Calculated properties

According to r2SCAN on HSE06 geometries, a Mo interstitial defect (Mo_i) in alpha-aluminum(III) oxide (charge +2, spin 1, about S6 symmetry, nucleus: Al with 6 O at 1.81 to 2.03 Å, 2.88 Å from the atom with the most spin, mean of 6 alike) (remark: the isotropic part lacks core polarization) has an isotropic ²⁷Al HFCC of 3.62 MHz and a ²⁷Al dipolar hyperfine coupling b (A∥ = a_iso + 2b) of 0.69 MHz.